First-principles data

LDA run on BiMnSbO₆ (P312) finished: density of states within about 0.4 eV of the Fermi energy = 0.235 states/eV per atom, spin polarization ratio near the Fermi energy = 43.33 %, maximum site-projected spin moment = 2.761 μ_B
SevenNet-0 (machine-learned potential) run on AuPdO₂ (R3̄m) finished: heat of formation = 0.04 eV/atom
r2SCAN run on Zn₂Li₂AsP (Cm), ε_[100] = +1.2%, uniaxial finished: lowest Γ-point phonon frequency excluding acoustic modes (imaginary reported as negative) = 88.87 cm^-1, one-third of the trace of the high-frequency dielectric tensor = 10.69, isotropically averaged refractive index n(λ → ∞) = 3.269
PBEsol run on PbIn₂BaCl₆ (R3) (remark: doubtful) finished: c-axis lattice parameter = 19.02 Å
PBEsol run on ZnAg₂SiS₄ (Pc) finished: V/N = 20.2 A^3/atom
AM05 run on VCo₂Si₃ (P4̄m2) finished: density of states within about 0.4 eV of the Fermi energy = 0.456 states/eV per atom
MS-PBEl run on TiZnF₆ (Fm3̄m) finished: V/N = 15.2 A^3/atom
r2SCAN+D3(BJ)-ATM run on GaPdZrLi (I4̄m2) (remark: doubtful) finished: one-third of the trace of the high-frequency dielectric tensor = 19.22, isotropically averaged refractive index n(λ → ∞) = 4.384